ordered Ta0.5Nb1.5Ru (Cmmm, #65) by r2SCAN -> volume 16 Å³/atom
Na3Bi3US8 (R-3m, #166) by r2SCAN+rVV10 -> mean Bader basin volume (Na) 9.4 Å³, mean Bader basin volume (Bi) 21.8 Å³, mean Bader basin volume (U) 19.5 Å³, mean Bader basin volume (S) 32.5 Å³
La2MnAuC (P4/mmm, #123) by r2SCAN -> nearest neighbours (Mn–C) 1.97 Å, nearest neighbours (La–C) 2.66 Å, nearest neighbours (La–Au) 3.31 Å
TlSrMn2Br8 (P-3) by HSE06 -> calculated band gap 0.0 eV
AgTeSe3 (C2/m, #12) by r2SCAN+rVV10 -> elastic constant (C11) 33.0 GPa, elastic constant (C12) 23.2 GPa, elastic constant (C13) 7.8 GPa, elastic constant (C22) 78.1 GPa, elastic constant (C23) 23.5 GPa, elastic constant (C33) 43.3 GPa
TiOCl (Pmmn, #59) by r2SCAN+U+rVV10 -> largest spin moment within a sphere 0.68 μB
VWSe2S2 (P-6m2) by r2SCAN+rVV10 -> other spins edge below the valence band top 0.04 eV, other spins edge above the conduction band bottom 0.38 eV
BaRhBiSb (Cmcm, #63) by r2SCAN+rVV10 -> quadrupole coupling size (Sb) 222 MHz, highest NQR line (Sb) 66.4 MHz
AlNb4Te4 (Pbam, #55) by r2SCAN+rVV10 -> nearest neighbours (Al–Al) 2.43 Å, nearest neighbours (Al–Nb) 2.67 Å, nearest neighbours (Nb–Te) 2.83 Å
Li2PoS3 (P21/c, #14) by r2SCAN -> mean Bader charge (Li) 0.91 e, mean Bader charge (Po) 1.43 e, mean Bader charge (S) -1.08 e
ErBi2O4Br (P4/mmm, #123) by r2SCAN -> mean Bader charge (Er) 2.26 e, mean Bader charge (Bi) 1.87 e, mean Bader charge (O) -1.32 e, mean Bader charge (Br) -0.72 e
Bi3TiNbO9 (I4mm, #107) by r2SCAN -> formation energy -2.1 eV/atom
RbTlRuBr6 (P312, #149) by HSE06 -> calculated least direct gap 1.38 eV, calculated band gap with spin-orbit coupling 1.15 eV, calculated least direct gap with spin-orbit coupling 1.23 eV
BaLaN4 (C2) by r2SCAN -> bulk modulus 80 GPa
TlNO2 (P3121, #152) by r2SCAN -> gap slope with pressure -122 meV/GPa, calculated gap slope with log volume 3.23 eV, calculated least direct gap slope with log volume 3.12 eV, hydrostatic bulk modulus 26.5 GPa
V2FeNi (P4/mmm) by r2SCAN -> interband ε2 (0.5 eV) 63, interband ε2 (0.75 eV) 43, interband ε2 (1 eV) 37, interband ε2 (1.25 eV) 33, interband ε2 (1.5 eV) 24, interband ε2 (2 eV) 20